[r2SCAN] orthorhombic Hf1 Ir1 Pt1 (Pnma, No. 62), (001)-oriented surface: surface energy per unit area = 2.10 J m-2
[r2SCAN] farringtonite (Mg3(PO4)2), (031)-oriented surface: surface energy per unit area = 0.97 J m-2
[PBE] hcp Re (P63/mmc), (10-11) surface: surface energy per unit area = 3.35 J m-2
[r2SCAN+rVV10] orthorhombic B1 S1 Ta3 (Cmcm, No. 63), (010)-oriented surface: surface energy per unit area = 0.34 J m-2